With r2SCAN+U+rVV10, we obtain for chromium tetrafluoride in C2/c a b-axis electron effective mass of 25 m_0 and an electron effective mass along [100] of 29 m_0. With r2SCAN+rVV10, we obtain for Ce4O4Br3Cl in Amm2 an electron effective mass along [100] of 1.5 m_0, a b-axis electron effective mass of 1.6 m_0 and an electron effective mass along c of 4.3 m_0. With r²SCAN, we obtain for cesium hydroxide in Pnma a b-axis electron effective mass of 0.49 m_0, an electron effective mass along [100] of 0.55 m_0 and an electron effective mass along c of 1.2 m_0. Calculations on FeInF3 in I4/mcm with r2SCAN+U yield an electron effective mass in the ab plane of 0.36 m_0 and an electron effective mass along c of 0.74 m_0. With r2SCAN+rVV10, we obtain for CsLiTlCl3 in P21/m a me* at 3° from a of 0.57 m_0, a b-axis electron effective mass of 1.1 m_0 and an electron effective mass in a direction tilted 3 degrees from the perpendicular to the ab plane of 3.6 m_0. With r2SCAN+rVV10, we obtain for K3AuI2 in Immm an electron effective mass along [100] of 0.37 m_0, a b-axis electron effective mass of 23 m_0 and an electron effective mass along c of 30 m_0. With r²SCAN, we obtain for Sr2(HF)2(HF2)2(PF6)F in P4122 an electron effective mass in the ab plane of 0.60 m_0 and an electron effective mass along c of 0.62 m_0. With r2SCAN+rVV10, we obtain for TlCaVS4 in P21/m a b-axis electron effective mass of 0.83 m_0, a me* at 15° from a of 1.5 m_0 and an electron effective mass in a direction tilted 15 degrees from the perpendicular to the ab plane of 5.9 m_0. Calculations on C11H10ClN3O in P-1 with r2SCAN+rVV10 yield an effective mass of electrons at an angle of 4° to [1−10] of 2.4 m_0, an effective mass of electrons at an angle of 21° to [11−1] of 11 m_0 and an effective mass of electrons at an angle of 13° to [111] of 18 m_0. Calculations on MgCrF5 in P21/c with r2SCAN+U yield an electron effective mass along c of 0.93 m_0. With r2SCAN+rVV10, we obtain for InGeF5 in C2/m a b-axis electron effective mass of 0.57 m_0, an electron effective mass at 15° from the c axis of 0.66 m_0 and an electron effective mass m* along a direction tilted 15° from the reciprocal axis a* of 1.9 m_0. Calculations on alpha-rhodium sesquioxide with r²SCAN yield an electron effective mass in the ab plane of 2.6 m_0 and an electron effective mass along c of 1.9 m_0. Calculations on barium tetraphosphate in P-1 with r²SCAN yield a me* at 14° from b of 0.49 m_0, an electron effective mass in a direction tilted 3 degrees from the perpendicular to the ab plane of 0.50 m_0 and an electron effective mass along [100] of 0.58 m_0. Calculations on yttrium sesquitelluride in R-3m with r2SCAN+rVV10 yield an electron effective mass in the ab plane of 0.42 m_0 and an electron effective mass along c of 0.70 m_0. With r2SCAN+rVV10, we obtain for Rb2UPu2S6 in C2/m an electron effective mass along [100] of 5.1 m_0 and a b-axis electron effective mass of 9.4 m_0. Calculations on NaPb2BiSe4 in P2/m with r2SCAN+rVV10 yield a b-axis electron effective mass of 0.099 m_0, an effective electron mass m*e (∥ [101]) of 0.10 m_0 and an effective electron mass m*e (∥ [10−1]) of 0.44 m_0.